Calculated properties

compound; space group; functional; remark; ΔE_mix vs. Cmm2 CdZn₃S₂Se₂ and Cmm2 CdMg₃S₂Se₂ [meV/atom]
CdMgZn₂S₂Se₂; P2; PBE+D3(BJ); doubtful: it includes the strain energy of another functional's geometry; 5.303